Relaxed structures from a DFT study of these cases:
- an As vacancy with added 2 H near the interface of Al2O3 on Ga-terminated GaAs(001)
- an As vacancy near the interface of Al2O3 on Ga-terminated GaAs(001)

They can include metastable forms and reference structures, such as a clean host or a free molecule. Learned potentials proposed many of the starting structures, and made any amorphous part.

A periodic cell (Al56As47Ga56H4O95, charge +1), relaxed in r2SCAN:
258
Lattice="11.3358 0 0 0 11.3358 0 -0.0466 0.1965 31.2178" pbc="T T T"
O 1.719 4.084 0.249
Ga 8.643 8.69 0.155
Ga 2.555 8.813 0.238
Ga 8.147 2.729 0.259
Ga 5.771 5.49 0.33
Ga 0.107 11.245 0.31
Ga 5.251 0.462 0.489
Ga 2.841 2.896 0.985
As 9.794 4.281 1.379
As 1.238 7.142 1.47
As 7.04 7.256 1.479
As 4.081 10.048 1.703
As 9.869 10.049 1.735
As 1.312 1.324 1.908
As 6.946 1.449 1.873
As 4.346 4.431 1.96
Ga 8.434 5.727 2.906
Ga 11.195 2.953 2.985
Ga 2.667 5.832 3.034
Ga 11.268 8.522 3.043
Ga 5.582 8.59 2.995
Ga 8.424 0.03 3.194
Ga 5.677 2.951 3.327
Ga 2.757 11.336 3.289
As 1.3 4.335 4.443
As 9.821 7.11 4.436
As 9.819 1.551 4.504
As 4.135 7.215 4.46
As 6.968 9.942 4.522
As 4.175 1.494 4.606
As 7.109 4.422 4.562
As 1.293 9.912 4.575
Ga 11.229 0.084 5.902
Ga 2.706 2.932 5.925
Ga 11.24 5.734 5.891
Ga 5.561 5.784 5.884
Ga 8.409 8.518 5.893
Ga 5.591 0.055 5.97
Ga 8.446 2.943 5.966
Ga 2.75 8.563 5.967
As 1.305 1.488 7.345
As 7.01 1.502 7.345
As 4.156 4.348 7.312
As 1.316 7.14 7.346
As 6.972 7.158 7.349
As 9.817 9.976 7.3
As 9.853 4.343 7.374
As 4.15 9.993 7.377
Ga 8.428 0.064 8.724
Ga 5.554 2.905 8.732
Ga 2.75 5.747 8.747
Ga 11.234 8.582 8.743
Ga 2.723 0.074 8.774
Ga 11.236 2.9 8.772
Ga 8.402 5.747 8.759
Ga 5.561 8.572 8.775
As 1.329 4.328 10.143
As 7.008 10.007 10.141
As 4.148 1.492 10.176
As 9.824 1.452 10.188
As 6.978 4.311 10.156
As 4.13 7.171 10.197
As 9.806 7.186 10.179
As 1.307 9.979 10.205
Ga 11.251 5.748 11.538
Ga 5.563 11.359 11.549
Ga 11.261 0.078 11.635
Ga 2.699 2.905 11.56
Ga 8.379 2.873 11.56
Ga 5.585 5.753 11.56
Ga 8.363 8.594 11.59
Ga 2.709 8.57 11.659
As 4.107 4.347 12.916
As 9.867 4.269 12.907
As 6.887 1.494 13.025
As 6.958 7.187 12.984
As 4.206 9.975 13.013
As 1.342 1.508 13.057
As 1.252 7.119 13.063
As 9.812 9.971 13.085
Ga 8.491 5.753 14.21
Ga 8.619 0.374 14.269
Ga 2.882 0.137 14.406
Ga 5.401 2.943 14.39
Ga 2.758 5.706 14.417
Ga 11.26 2.974 14.451
Ga 5.546 8.538 14.514
Ga 11.28 8.611 14.547
H 6.518 9.402 15.362
As 6.914 4.466 15.495
As 1.569 9.978 15.773
As 1.422 4.242 15.92
As 9.82 6.966 15.858
As 3.984 7.186 15.866
As 4.112 1.618 15.999
As 9.815 1.615 15.98
H 7.049 11.008 16.658
Ga 0.171 0.135 16.986
Ga 8.168 3.195 17.022
Ga 5.505 5.736 17.028
Ga 5.912 0.551 17.235
Ga 0.298 5.937 17.231
Ga 2.37 2.676 17.616
Ga 2.681 8.568 17.652
Ga 8.535 6.483 17.862
O 0.971 7.635 17.873
O 6.972 2.092 18.003
H 4.953 4.614 18.005
O 6.71 6.859 18.012
O 1.256 1.191 18.182
O 8.836 4.522 18.248
O 11.172 10.28 18.409
O 4.381 8.352 18.613
O 4.829 11.241 18.623
Al 11.135 8.568 18.83
O 0.032 5.119 18.883
O 2.8 3.863 19.009
O 9.601 7.569 19.042
O 2.37 9.955 19.171
Al 5.851 7.579 19.511
Al 1.125 11.239 19.528
Al 10.053 4.066 19.634
Al 7.335 2.355 19.705
Al 4.064 9.699 19.768
O 9.08 2.423 20.019
Al 5.113 0.752 20.084
Al 4.361 4.059 20.073
Al 1.406 4.777 20.116
O 6.388 3.804 20.18
O 4.934 6.031 20.226
O 6.833 0.752 20.335
O 0.296 3.204 20.327
O 1.911 6.63 20.292
O 7.351 6.931 20.447
O 6.081 9.31 20.398
O 0.031 8.651 20.616
O 4.332 2.228 20.672
Al 8.91 7.661 20.7
O 10.856 11.364 20.655
O 9.047 4.952 20.896
Al 7.219 5.23 20.882
O 1.841 0.869 20.976
O 8.77 9.387 21.048
Al 3.49 6.695 21.054
Al 9.707 1.25 21.182
O 3.868 8.435 21.152
Al 7.33 10.479 21.169
O 4.237 10.996 21.163
O 3.075 4.664 21.274
Al 0.614 7.115 21.423
Al 10.422 9.895 21.548
Al 0.886 2.215 21.616
O 0.302 5.334 21.625
Al 3.355 1.196 21.833
O 8.562 0.33 22.107
O 9.895 7.157 22.133
Al 5.026 9.28 22.255
Al 10.016 5.27 22.429
O 10.714 1.906 22.512
O 6.777 5.246 22.584
O 2.168 2.725 22.777
O 6.486 10.347 22.799
O 3.554 6.563 22.922
Al 2.991 4.474 23.033
O 1.064 7.693 23.042
O 6.047 7.884 23.036
O 6.677 2.133 23.243
O 9.02 3.869 23.317
O 10.788 9.77 23.267
O 4 0.845 23.446
Al 5.386 6.201 23.355
Al 7.232 3.811 23.542
O 4.638 4.381 23.621
O 3.738 9.405 23.605
Al 7.681 0.345 23.697
Al 10.669 7.604 23.843
Al 2.657 7.924 23.819
Al 9.843 2.447 23.958
O 10.674 5.808 24.049
Al 7.16 8.838 24.101
O 1.497 0.697 24.256
Al 5.351 1.611 24.269
O 2.037 4.423 24.549
O 8.286 10.176 24.488
Al 0.388 10.677 24.467
Al 3.089 10.896 24.457
Al 1.546 2.564 24.603
O 8.769 7.795 24.699
O 8.77 1.381 24.797
O 11.159 3.063 24.925
O 1.774 9.697 25.019
O 5.29 6.294 25.099
O 6.443 0.479 25.177
O 6.812 4.221 25.179
Al 5.006 4.452 25.423
Al 10.858 4.771 25.415
O 4.688 2.641 25.51
O 2.318 7.178 25.483
Al 9.484 9.388 25.505
O 11.026 8.202 25.552
O 6.133 8.958 25.626
O 10.609 10.786 25.818
O 3.998 11.399 25.93
Al 2.235 5.449 26.018
Al 1.336 8.473 26.239
O 9.38 5.125 26.329
Al 7.801 1.141 26.395
O 2.028 2.299 26.366
Al 5.851 7.34 26.363
Al 5.653 10.526 26.373
Al 8.944 7.095 26.508
Al 3.707 1.732 26.603
O 3.743 4.852 26.647
Al 7.602 4.562 26.739
O 0.621 5.206 26.737
O 7.329 6.503 26.843
O 7.923 2.769 27.018
O 8.865 8.915 27.089
Al 10.542 11.092 27.549
O 4.601 7.23 27.591
O 6.689 11.488 27.591
O 9.079 0.686 27.787
Al 0.859 2.301 27.769
O 6.029 4.513 27.797
O 2.083 9.018 27.761
O 4.821 9.834 27.843
O 0.703 0.556 28.018
O 10.664 3.158 27.979
O 9.949 6.919 27.983
Al 10.388 5.171 28.099
O 4.342 1.67 28.221
Al 4.488 5.533 28.266
Al 9.006 2.635 28.416
Al 3.737 8.533 28.399
O 11.003 9.697 28.5
O 8.6 4.507 28.723
Al 9.648 8.55 28.763
Al 4.803 11.301 28.781
Al 1.414 10.35 28.923
O 1.854 2.842 29.115
O 3 5.399 29.104
Al 7.677 11.448 29.209
Al 6.926 4.846 29.292
O 3.008 11.289 29.3
Al 3.125 1.719 29.537
O 0.075 5.336 29.584
O 5.657 6.018 29.734
O 8.414 9.836 29.702
Al 1.695 4.577 29.792
O 8.27 1.839 29.866
O 3.511 8.486 30.077
O 5.996 11.441 30.078
H 10.754 0.944 30.387
O 9.765 7.718 30.462
O 1.154 10.132 30.704
O 6.888 4.212 30.925
O 3.928 1.968 31.059
Ga 10.837 6.253 31.14

A periodic cell (Al56As47Ga56H4O95, charge -1), relaxed in r2SCAN:
258
Lattice="11.3358 0 0 0 11.3358 0 -0.0466 0.1965 31.2178" pbc="T T T"
O 1.721 4.078 0.235
Ga 8.65 8.691 0.155
Ga 2.558 8.815 0.235
Ga 8.152 2.737 0.258
Ga 5.778 5.493 0.328
Ga 0.115 11.247 0.31
Ga 5.255 0.464 0.492
Ga 2.844 2.899 0.988
As 9.801 4.281 1.374
As 1.247 7.141 1.464
As 7.051 7.254 1.474
As 4.088 10.046 1.697
As 9.883 10.047 1.729
As 1.321 1.321 1.908
As 6.954 1.45 1.867
As 4.355 4.431 1.955
Ga 8.444 5.724 2.918
Ga 11.201 2.947 2.994
Ga 2.679 5.832 3.041
Ga 5.594 8.59 2.999
Ga 11.282 8.518 3.052
Ga 8.436 0.029 3.192
Ga 5.686 2.95 3.334
Ga 2.768 11.332 3.297
As 1.313 4.33 4.437
As 9.836 7.105 4.436
As 9.828 1.544 4.502
As 4.149 7.213 4.455
As 6.987 9.939 4.512
As 4.189 1.488 4.608
As 7.121 4.416 4.565
As 1.309 9.905 4.579
Ga 11.239 0.076 5.918
Ga 2.717 2.925 5.936
Ga 11.255 5.723 5.903
Ga 5.575 5.785 5.9
Ga 8.425 8.517 5.904
Ga 5.615 0.051 5.979
Ga 8.457 2.931 5.983
Ga 2.772 8.557 5.982
As 1.319 1.479 7.344
As 4.17 4.341 7.311
As 1.336 7.127 7.344
As 6.991 7.159 7.349
As 9.83 9.968 7.309
As 7.027 1.492 7.358
As 9.873 4.328 7.373
As 4.186 9.982 7.374
Ga 2.749 0.059 8.773
Ga 5.571 2.907 8.754
Ga 11.241 2.876 8.797
Ga 2.765 5.733 8.767
Ga 8.415 5.731 8.767
Ga 5.601 8.579 8.805
Ga 11.259 8.57 8.76
Ga 8.444 11.387 8.763
As 9.843 1.438 10.212
As 4.16 1.481 10.169
As 1.343 4.308 10.151
As 7.009 4.298 10.162
As 4.16 7.16 10.193
As 9.826 7.162 10.169
As 1.339 9.974 10.188
As 7.034 9.999 10.184
Ga 5.615 0.089 11.597
Ga 8.347 2.807 11.62
Ga 2.715 2.882 11.581
Ga 5.618 5.742 11.57
Ga 11.253 5.722 11.557
Ga 8.466 8.608 11.634
Ga 2.734 8.564 11.65
Ga 11.262 11.357 11.666
As 9.869 4.237 12.915
As 4.146 4.321 12.919
As 1.293 7.093 13.049
As 6.988 7.193 12.979
As 4.225 9.973 12.994
As 7.01 1.388 13.106
As 1.346 1.492 13.065
As 9.808 10.032 13.112
Ga 8.487 5.725 14.216
Ga 5.489 2.866 14.315
Ga 2.893 0.113 14.408
Ga 2.783 5.673 14.415
Ga 11.297 8.643 14.445
Ga 11.216 2.911 14.496
Ga 5.559 8.544 14.529
Ga 8.099 11.024 14.831
H 6.603 9.51 15.241
As 6.927 4.419 15.51
As 9.831 6.978 15.833
As 1.543 9.99 15.779
As 9.758 1.527 15.885
As 1.43 4.232 15.902
As 3.995 7.161 15.867
As 4.167 1.59 15.98
Ga 0.122 0.189 16.973
Ga 8.239 3.117 16.988
Ga 5.52 5.701 17.02
Ga 0.298 5.933 17.198
H 6.903 10.684 17.171
Ga 5.856 0.461 17.321
Ga 2.386 2.658 17.584
Ga 2.671 8.557 17.598
Ga 8.54 6.471 17.818
O 0.966 7.629 17.872
O 6.965 2.057 17.985
O 6.71 6.85 18.015
H 4.954 4.617 18.052
O 1.271 1.192 18.189
O 8.81 4.518 18.251
O 11.147 10.298 18.405
O 4.369 8.376 18.627
O 4.669 11.275 18.715
Al 11.128 8.583 18.799
O 0.022 5.123 18.87
O 2.788 3.84 19.019
O 9.592 7.578 19.025
O 2.309 9.931 19.204
Al 5.848 7.603 19.489
Al 1.108 11.244 19.503
Al 10.025 4.079 19.605
Al 7.315 2.356 19.668
Al 4 9.723 19.764
O 9.053 2.434 20.029
Al 4.351 4.045 20.058
Al 1.394 4.774 20.083
Al 5.081 0.755 20.152
O 6.365 3.799 20.178
O 4.955 6.055 20.244
O 6.806 0.757 20.343
O 0.268 3.216 20.328
O 1.914 6.624 20.276
O 6.058 9.329 20.429
O 7.34 6.962 20.453
O 0.011 8.648 20.604
O 4.316 2.235 20.735
Al 8.908 7.673 20.675
O 10.841 11.376 20.659
Al 7.183 5.253 20.85
O 9.024 4.969 20.888
O 1.823 0.87 20.988
Al 3.492 6.702 21.036
O 8.759 9.399 21.045
Al 9.689 1.261 21.175
O 3.824 8.449 21.168
Al 7.321 10.489 21.165
O 4.218 10.99 21.244
O 3.083 4.676 21.268
Al 0.621 7.123 21.395
Al 10.416 9.897 21.528
Al 0.866 2.22 21.6
O 0.293 5.352 21.615
Al 3.318 1.209 21.868
O 8.548 0.345 22.109
O 9.873 7.173 22.131
Al 5.002 9.317 22.227
Al 10.003 5.293 22.404
O 10.701 1.912 22.513
O 6.759 5.259 22.569
O 2.147 2.735 22.773
O 6.486 10.359 22.814
O 3.55 6.56 22.919
Al 2.989 4.487 23.019
O 1.063 7.706 23.023
O 6.024 7.907 23.034
O 6.672 2.148 23.245
O 9.012 3.888 23.314
Al 5.382 6.221 23.337
O 10.773 9.769 23.26
O 3.976 0.878 23.485
Al 7.225 3.831 23.523
O 4.63 4.377 23.627
O 3.73 9.419 23.62
Al 7.67 0.362 23.691
Al 10.663 7.622 23.817
Al 2.66 7.929 23.79
Al 9.832 2.464 23.948
O 10.666 5.826 24.036
Al 7.135 8.874 24.079
O 1.479 0.71 24.254
Al 5.346 1.641 24.271
O 2.029 4.435 24.538
O 8.273 10.199 24.498
Al 0.372 10.69 24.452
Al 3.078 10.907 24.47
Al 1.534 2.575 24.588
O 8.755 7.813 24.694
O 8.762 1.398 24.794
O 11.15 3.075 24.921
O 1.755 9.723 25.026
O 5.291 6.304 25.088
O 6.431 0.498 25.179
O 6.814 4.236 25.167
Al 5.007 4.467 25.418
Al 10.855 4.787 25.396
O 4.702 2.656 25.533
O 2.314 7.193 25.465
O 11.017 8.206 25.54
Al 9.472 9.396 25.492
O 6.125 8.975 25.622
O 10.597 10.794 25.807
O 3.985 11.405 25.949
Al 2.231 5.464 26
Al 1.328 8.482 26.222
O 9.38 5.134 26.319
Al 5.853 7.353 26.348
Al 7.796 1.151 26.386
O 2.026 2.312 26.355
Al 5.647 10.541 26.369
Al 8.944 7.108 26.492
Al 3.703 1.745 26.604
O 3.738 4.872 26.638
Al 7.602 4.573 26.727
O 0.618 5.22 26.724
O 7.329 6.515 26.835
O 7.918 2.779 27.014
O 8.865 8.927 27.085
Al 10.537 11.096 27.537
O 4.604 7.242 27.581
O 6.688 11.498 27.588
O 2.081 9.021 27.748
O 9.078 0.696 27.777
Al 0.856 2.306 27.755
O 6.027 4.526 27.784
O 4.824 9.843 27.844
O 0.699 0.561 28.002
O 10.663 3.164 27.969
O 9.948 6.929 27.97
Al 10.389 5.181 28.085
O 4.339 1.683 28.223
Al 4.488 5.545 28.257
Al 9.004 2.643 28.408
Al 3.736 8.542 28.387
O 11.002 9.703 28.49
O 8.599 4.517 28.711
Al 9.646 8.557 28.756
Al 4.801 11.313 28.778
Al 1.411 10.354 28.913
O 1.852 2.846 29.102
O 3.002 5.403 29.097
Al 7.677 11.456 29.206
Al 6.925 4.853 29.282
O 3.003 11.296 29.287
Al 3.12 1.725 29.536
O 0.078 5.342 29.57
O 5.657 6.023 29.726
O 8.415 9.844 29.695
Al 1.696 4.581 29.783
O 8.271 1.845 29.856
O 3.506 8.49 30.063
O 5.997 11.448 30.071
H 10.768 0.944 30.38
O 9.768 7.722 30.449
O 1.157 10.132 30.692
O 6.888 4.212 30.91
O 3.929 1.969 31.053
Ga 10.841 6.256 31.138

A periodic cell (Al56As47Ga56H4O95, charge +3), relaxed in r2SCAN:
258
Lattice="11.3358 0 0 0 11.3358 0 -0.0466 0.1965 31.2178" pbc="T T T"
Ga 8.651 8.695 0.143
Ga 8.154 2.731 0.242
Ga 2.569 8.816 0.224
O 1.703 4.081 0.279
Ga 5.778 5.5 0.312
Ga 0.122 11.246 0.298
Ga 5.263 0.463 0.475
Ga 2.849 2.892 0.978
As 9.806 4.285 1.368
As 1.247 7.147 1.461
As 7.05 7.263 1.477
As 4.089 10.053 1.7
As 9.882 10.052 1.73
As 1.324 1.319 1.912
As 6.954 1.456 1.868
As 4.354 4.437 1.947
Ga 8.445 5.734 2.892
Ga 11.204 2.963 2.969
Ga 2.673 5.838 3.016
Ga 11.281 8.526 3.034
Ga 5.594 8.597 2.986
Ga 8.435 0.036 3.181
Ga 5.686 2.956 3.313
Ga 2.772 11.335 3.291
As 1.31 4.341 4.43
As 9.834 7.114 4.426
As 4.144 7.218 4.447
As 9.833 1.556 4.491
As 7.12 4.426 4.548
As 6.981 9.949 4.513
As 4.187 1.501 4.6
As 1.308 9.91 4.57
Ga 11.238 0.09 5.901
Ga 2.712 2.94 5.924
Ga 11.249 5.74 5.893
Ga 5.571 5.793 5.882
Ga 8.424 8.524 5.893
Ga 5.604 0.058 5.971
Ga 8.455 2.947 5.963
Ga 2.765 8.561 5.972
As 1.319 1.489 7.337
As 7.026 1.504 7.337
As 4.17 4.353 7.3
As 1.329 7.14 7.34
As 6.987 7.161 7.34
As 9.833 9.979 7.295
As 9.865 4.342 7.366
As 4.165 9.995 7.372
Ga 8.443 0.07 8.736
Ga 5.567 2.912 8.738
Ga 2.732 0.076 8.787
Ga 11.247 2.899 8.783
Ga 2.764 5.748 8.76
Ga 8.414 5.751 8.771
Ga 5.579 8.576 8.789
Ga 11.246 8.585 8.755
As 1.344 4.323 10.139
As 7.029 10.008 10.141
As 4.168 1.493 10.169
As 9.84 1.453 10.191
As 6.996 4.307 10.154
As 4.146 7.174 10.193
As 9.822 7.186 10.176
As 1.319 9.981 10.206
Ga 2.712 2.9 11.577
Ga 8.392 2.874 11.589
Ga 11.269 5.748 11.552
Ga 5.598 5.752 11.577
Ga 8.385 8.598 11.609
Ga 5.582 11.367 11.565
Ga 11.27 0.074 11.663
Ga 2.722 8.573 11.68
As 4.125 4.342 12.914
As 9.89 4.269 12.911
As 6.906 1.494 13.034
As 6.979 7.181 12.977
As 4.229 9.976 13.009
As 1.356 1.505 13.063
As 1.27 7.118 13.062
As 9.824 9.97 13.102
Ga 8.515 5.755 14.237
Ga 8.628 0.372 14.308
Ga 2.906 0.135 14.436
Ga 5.41 2.943 14.412
Ga 2.778 5.71 14.436
Ga 11.282 2.98 14.479
Ga 5.574 8.542 14.524
Ga 11.287 8.595 14.574
H 6.57 9.405 15.341
As 6.927 4.47 15.49
As 4.013 7.204 15.848
As 1.589 9.961 15.774
As 1.445 4.249 15.931
As 9.835 6.968 15.874
As 4.119 1.625 16.009
As 9.839 1.622 15.989
H 7.058 11.054 16.585
Ga 0.196 0.13 17.01
Ga 8.181 3.212 17.041
Ga 5.518 5.747 17.039
Ga 5.938 0.568 17.247
Ga 0.319 5.942 17.256
Ga 2.382 2.677 17.649
Ga 2.68 8.593 17.724
Ga 8.545 6.48 17.897
O 0.981 7.646 17.881
O 6.998 2.097 18.004
H 4.943 4.617 17.967
O 6.721 6.867 18.006
O 1.278 1.185 18.19
O 8.857 4.532 18.25
O 11.196 10.275 18.414
O 4.384 8.351 18.606
O 4.851 11.264 18.619
O 0.051 5.116 18.89
Al 11.139 8.568 18.853
O 2.827 3.867 19.015
O 9.613 7.564 19.054
O 2.399 9.959 19.183
Al 5.86 7.576 19.523
Al 1.139 11.236 19.558
Al 7.351 2.354 19.715
Al 10.075 4.061 19.653
Al 4.111 9.7 19.785
O 9.098 2.423 20.017
Al 5.124 0.764 20.095
Al 4.373 4.059 20.105
Al 1.42 4.783 20.142
O 6.399 3.805 20.173
O 4.932 6.024 20.218
O 6.846 0.755 20.332
O 0.319 3.203 20.331
O 1.919 6.639 20.302
O 7.362 6.918 20.441
O 6.097 9.314 20.356
O 0.041 8.656 20.63
O 4.342 2.235 20.689
Al 8.917 7.656 20.717
O 10.867 11.358 20.658
O 9.06 4.948 20.902
Al 7.235 5.221 20.893
O 1.853 0.868 20.985
Al 3.499 6.696 21.066
O 8.776 9.38 21.051
Al 9.718 1.246 21.187
O 3.907 8.431 21.153
Al 7.337 10.474 21.165
O 4.252 10.999 21.162
O 3.073 4.666 21.284
Al 0.619 7.117 21.44
Al 0.898 2.214 21.629
O 0.31 5.333 21.629
Al 10.421 9.897 21.566
Al 3.365 1.195 21.849
O 8.574 0.32 22.105
O 9.906 7.153 22.142
Al 5.032 9.273 22.292
Al 10.026 5.265 22.443
O 10.722 1.906 22.515
O 6.783 5.238 22.588
O 2.182 2.719 22.787
O 6.491 10.343 22.789
O 3.563 6.566 22.928
Al 2.995 4.47 23.045
O 6.062 7.876 23.042
O 1.072 7.69 23.056
O 6.685 2.125 23.243
O 9.028 3.865 23.322
O 10.795 9.766 23.281
Al 5.394 6.194 23.365
O 4.01 0.832 23.456
Al 7.241 3.802 23.548
O 4.644 4.381 23.623
O 3.742 9.398 23.618
Al 7.69 0.335 23.698
Al 2.662 7.917 23.838
Al 10.68 7.599 23.859
Al 9.851 2.443 23.966
O 10.686 5.803 24.058
Al 7.181 8.816 24.114
O 1.506 0.693 24.266
Al 5.362 1.603 24.273
O 8.294 10.165 24.486
Al 0.397 10.674 24.479
Al 3.095 10.892 24.472
Al 1.554 2.557 24.616
O 2.043 4.417 24.559
O 8.78 7.786 24.707
O 8.775 1.375 24.8
O 11.168 3.056 24.933
O 1.782 9.693 25.035
O 5.295 6.287 25.109
O 6.453 0.471 25.182
O 6.815 4.213 25.181
Al 5.009 4.447 25.428
Al 10.87 4.764 25.423
O 4.695 2.637 25.509
O 2.325 7.173 25.497
Al 9.493 9.387 25.511
O 11.032 8.198 25.566
O 6.145 8.947 25.63
O 10.613 10.787 25.826
O 4.009 11.393 25.943
Al 2.245 5.444 26.026
O 9.392 5.12 26.339
Al 1.343 8.468 26.253
Al 7.805 1.144 26.396
O 2.039 2.296 26.379
Al 5.859 7.333 26.373
Al 5.662 10.515 26.371
Al 8.956 7.088 26.515
Al 3.719 1.731 26.607
Al 7.609 4.559 26.734
O 3.75 4.844 26.664
O 0.632 5.2 26.751
O 7.339 6.495 26.849
O 7.938 2.771 27.026
O 8.873 8.911 27.096
O 4.605 7.219 27.6
Al 10.55 11.092 27.556
O 6.684 11.493 27.601
O 9.079 0.678 27.801
Al 0.873 2.298 27.779
O 6.049 4.509 27.812
O 2.097 9.011 27.776
O 4.84 9.824 27.849
O 0.712 0.553 28.029
O 10.68 3.154 27.989
O 9.962 6.914 27.993
Al 10.408 5.165 28.099
O 4.357 1.675 28.225
Al 4.509 5.521 28.274
Al 9.021 2.64 28.421
Al 3.755 8.53 28.406
O 11.013 9.697 28.509
O 8.63 4.503 28.75
Al 9.663 8.546 28.756
Al 4.835 11.306 28.764
Al 1.43 10.354 28.915
O 1.859 2.829 29.14
O 3.063 5.35 29.173
Al 7.695 11.45 29.203
Al 6.958 4.861 29.293
O 3.033 11.281 29.303
Al 3.142 1.712 29.535
O 0.104 5.339 29.586
O 5.703 6.049 29.731
O 8.424 9.837 29.708
Al 1.714 4.562 29.813
O 8.286 1.84 29.875
O 3.537 8.463 30.09
O 6.013 11.443 30.082
H 10.761 0.964 30.4
O 9.777 7.72 30.47
O 1.17 10.137 30.705
O 6.898 4.223 30.933
O 3.934 1.964 31.069
Ga 10.848 6.259 31.12
